Calculated properties

formula & space group & system & functional & remark & result \\
\hline
Ag2PbO2 & C2/c & +3% biaxial strain in the (001) plane, other dimensions held & vdW-DF-cx & - & strain energy per atom 10.50 meV atom⁻¹; average in-plane normal stress (+ tensile, − compressive) 3.051 GPa \\
orthorhombic InCuO & Cmme, orthorhombic & - & PBEsol & - & electronic density of states near the Fermi level (within about 0.4 eV) 0.177 states/eV per atom \\
half-Heusler DyPtBi & - & - & PBE & - & cell volume per atom 26.0 Å³ per atom \\
hexagonal Tl3Ge & P63/mmc, hexagonal & - & LDA & doubtful & electronic density of states near the Fermi level (within about 0.2 eV) 0.548 states/eV per atom \\
monoclinic Sb2AlP3 & Cm, monoclinic & - & PET-OMat-S (machine-learned potential) & - & highest Γ-point phonon frequency of the simulation cell 294.8 cm^-1 \\
vaesite (nickel disulfide) & - & - & PBE & - & electronic density of states near the Fermi level (within about 0.4 eV) 0.730 states/eV per atom \\
orthorhombic ordered Cd0.5Zn0.5S0.5Se0.5 & Pmm2, orthorhombic & ε_biax = +2% in the (010) plane & PBE & without LO-TO splitting & maximum zone-center phonon frequency (no LO-TO splitting) 247 cm^-1 \\
trigonal magnesium bismuthide & - & - & PBEsol & - & cell volume per atom 27.5 Å³ per atom \\